PET-MAD-S 1.6+D3(BJ) (machine-learned potential) run on AgLuMo2O8 (P-3m1) finished: lowest optical phonon frequency at Γ (imaginary shown as negative) = -41.63 cm^-1
PET-MAD-S 1.6 (machine-learned potential) run on ordered W1.5Mo0.5Si (Fmm2) finished: lowest optical phonon frequency at Γ (imaginary shown as negative) = 115.2 cm^-1
PET-OMat-S (machine-learned potential) run on IrV7 (I4/mmm) finished: lowest optical phonon frequency at Γ (imaginary shown as negative) = 148.0 cm^-1
AM05 run on BaKSb (P-62m) finished: lowest optical phonon frequency at Γ (imaginary shown as negative) = 45.93 cm^-1
GGA-PBEsol run on Co6Fe5Mn (Cmmm) (remark: doubtful) finished: lowest optical phonon frequency at Γ (imaginary shown as negative) = 141.2 cm^-1
r2SCAN+rVV10 run on BiSb2Te4 (R-3m) finished: lowest optical phonon frequency at Γ (imaginary shown as negative) = 38.17 cm^-1
r2SCAN+D3(BJ) run on C6H10O3 (P32), external pressure of 6 GPa finished: lowest optical phonon frequency at Γ (imaginary shown as negative) = 56.45 cm^-1
PET-OMat-S (machine-learned potential) run on B4In2PSb5 (Cm) finished: lowest optical phonon frequency at Γ (imaginary shown as negative) = 23.52 cm^-1